TiAu2 (I4/mmm) (+0.75% biaxial strain in the (110) plane) was studied in PBEsol, where its magnetic moment equals 0.1 μB per atom.